Computed values

amorphous SiO2 with a free OH coverage of 1.4 per nm², ligand transfer O* + WOF4 → O-WOF3* + F*, which hands F to a top Si atom (originally bonded to 4 O), surface area of 1.45 nm² per cell
functional: transition-state theory on HSE06-D3(BJ)//r²SCAN+rVV10
remark: not checked against measurements; a higher saddle may lie on the way; one patch of a glass that a learned potential made; the site is in a strained three-membered ring; the surface is metastable, as it has a lower form
log10 of the reaction rate per free site (s⁻¹) from the gas at 1 Torr and 150 °C: 1.4
log10 of the reaction rate per free site (s⁻¹) from the gas at 1 Torr and 250 °C: 1.2
log10 of the reaction rate per free site (s⁻¹) from the gas at 1 Torr and 350 °C: 1.1
lg(k/s⁻¹) at 150 °C, reactant already adsorbed: 3.1
lg(k/s⁻¹) at 250 °C, reactant already adsorbed: 5.0
lg(k/s⁻¹) at 350 °C, reactant already adsorbed: 6.3

H-covered GaP(001), 2×2 reconstructed, neutral Bi atom on P's site, one hydrogen atom per dimer, 1.18 nm² surface cell
functional: HSE06-D3(BJ)//r²SCAN+rVV10
remark: r2SCAN+rVV10 missed its lab check
segregation energy from the ninth atomic layer to the top atomic layer (a threefold site next to one anion) (negative if favourable): -1.45 eV
segregation energy E(atomic layer 3) − E(atomic layer 9): -0.71 eV
segregation energy from the ninth to the fifth atomic layer (negative if favorable): -0.06 eV
segregation energy, atomic layer 9 → atomic layer 7 (negative values favor segregation): -0.15 eV